{"compound": "LaPdSiGe", "space_group": "Amm2, no. 38", "method": "r2SCAN meta-GGA", "volumetric mass density [g/cm^3]": 7.031, "avg. NN distance rNN [Å]": 2.669, "length of lattice vector a [Å]": 4.323, "lattice constant b [Å]": 4.384, "c lattice constant [Å]": 17.25, "average distance from Ge to its 3 nearest neighbors [Å]": 2.496}
{"compound": "MgZn3Si2O8", "space_group": "Imm2, no. 44", "system": "V(O)^× center (next to 1 Mg, 2 Si and 1 Zn), 28-atom supercell", "method": "r2SCAN meta-GGA", "computed largest spacing between adjacent energy levels near the Fermi level [eV]": 2.429, "computed highest occupied to lowest unoccupied eigenvalue gap [eV]": 2.429}
{"compound": "FeCo2", "space_group": "P-3m1, no. 164", "system": "(10-10) slab, 10.2 Å thick film", "method": "HSE06 hybrid DFT", "magnetization M [μ_B/atom]": 2.35}
{"compound": "Cd2AlBiO6", "space_group": "R3, no. 146", "system": "Ag(Cd) center (site 2 of 2), 1 in every 8 substituted", "method": "r2SCAN meta-GGA", "M_tot per cell [μ_B]": 1, "largest atomic spin magnetic moment [μ_B]": 0.413}
{"compound": "Ta2W3Mo4", "space_group": "P-3m1, no. 164", "method": "EAM (force field)", "C44 [GPa]": 115.1, "Poisson's ratio νH in the Hill approximation": 0.303, "polycrystalline P-wave velocity [km s⁻¹]": 5.309, "isotropic aggregate VS [km s⁻¹]": 2.823, "Debye temperature (elastic) [K]": 370.9}
{"compound": "Pb2CdSeTe2", "space_group": "P-3m1, no. 164", "system": "V(Te)^× center, vs. pure elements, 24 atoms/cell", "method": "r2SCAN meta-GGA", "formation energy E_f [eV]": 2.22}
{"compound": "WPtAl", "space_group": "I-4m2", "system": "Cd substituting for Al (next to 6 Pt and 6 W), 1 in 8", "method": "HSEsol", "electronic density of states near the Fermi level (within about 0.4 eV) [states/eV per atom]": 0.370}
{"compound": "Ba4Se3Te", "space_group": "I4/mmm, no. 139", "method": "TASK", "hole effective mass mh* harmonically averaged over directions [mₑ]": 0.556}
{"compound": "Cd4SeS2Te", "space_group": "Cm, no. 8", "method": "PET-OMAD-S+D3(BJ) (machine-learned potential)", "GH [GPa]": 14.11, "Young's modulus (Voigt–Reuss–Hill average) [GPa]": 39.02, "frequency of the highest optical mode at Γ in the computed cell [cm^-1]": 279.2, "enthalpy of mixing ΔH_mix from the Cm end members Cd4Se3Te and Cd4S3Te [meV/atom]": 0.405, "Poisson's ratio νH in the Hill approximation": 0.383, "polycrystalline P-wave velocity [km s⁻¹]": 3.654}
{"compound": "Cu2Al2S2TeSe", "space_group": "Pm, no. 6", "method": "DFT-LDA", "remark": "doubtful: it includes the strain energy of another functional's geometry", "ΔEf [eV per atom]": -0.59}
{"compound": "Pd12AuSn3", "space_group": "P4/mmm, no. 123", "system": "V(Sn)^× center (site 1 of 2), 32-atom supercell", "method": "rMS-RPBEl", "electronic density of states near the Fermi level (within about 0.4 eV) [states/eV per atom]": 0.869}
{"compound": "LaPTe", "space_group": "Pnma, no. 62", "method": "DFT (PBEsol)", "remark": "without LO-TO splitting", "highest Γ-point phonon frequency [cm^-1]": 283}
{"compound": "HfN", "space_group": "P63/mmc, no. 194", "system": "(10-10) slab, 10.8 Å thick film", "method": "r2SCAN meta-GGA", "electronic density of states near the Fermi level (within about 0.2 eV) [states/eV per atom]": 0.358}
{"compound": "Mo3B2", "space_group": "P4/mbm, no. 127", "method": "r2SCAN meta-GGA", "length of lattice vector a [Å]": 6.013, "c lattice constant [Å]": 3.143, "experimental value": "a = 6, c = 3.1 Å (tetragonal)"}
{"compound": "Ir2CoZn", "space_group": "R3m, no. 160", "method": "DFT (PBEsol)", "lowest zone-center optical phonon frequency (negative if imaginary) [cm^-1]": 72.47}
{"compound": "RhNiCu4", "space_group": "P4/mmm, no. 123", "method": "DFT-LDA", "volume per atom [Å³ per atom]": 11.2}
{"compound": "K2MnHgCl6", "space_group": "P-1", "method": "HSE06 hybrid DFT", "remark": "not the ground state", "magnetization M [μ_B/atom]": 0.50}
{"compound": "Mg2AgAlS4", "space_group": "I-42m, no. 121", "method": "MACE-MPA-0 (machine-learned potential)", "ΔEf [eV per atom]": -1.10}
{"compound": "AuAlS2", "space_group": "C2/m, no. 12", "method": "HSE06 hybrid DFT", "volume per atom [Å³ per atom]": 19.4}
{"compound": "Ag2CdGeSeTe3", "space_group": "Cm, no. 8", "method": "SevenNet-0 (machine-learned potential)", "remark": "without LO-TO splitting", "highest Γ-point phonon frequency [cm^-1]": 217}
{"compound": "PbCO2Cl", "space_group": "C2/m, no. 12", "system": "P(C) center, 1 in every 8 substituted", "method": "DFT (PBEsol)", "remark": "doubtful: the cell's symmetry or starting geometry may have kept it from a lower structure", "energy of substitution [eV]": 0.38}
{"compound": "YZrP2", "space_group": "R-3m, no. 166", "method": "PET-OMat-S (machine-learned potential)", "C44 [GPa]": 89.17, "Poisson's ratio νH in the Hill approximation": 0.244, "polycrystalline P-wave velocity [km s⁻¹]": 6.194, "isotropic aggregate VS [km s⁻¹]": 3.605, "Debye temperature (elastic) [K]": 436.2}
{"compound": "tetragonal CsSrCl3", "system": "(100) slab, 3.9 Å thick film", "method": "HSE12s", "remark": "doubtful: it includes the strain energy of another functional's geometry", "surface energy γ [J m-2]": 0.25}
{"compound": "ZnTiSiO5", "space_group": "Cc, no. 9", "system": "Al(Zn) center, 1 in every 4 substituted", "method": "GAM", "M_tot per cell [μ_B]": 1, "largest atomic spin magnetic moment [μ_B]": 0.722}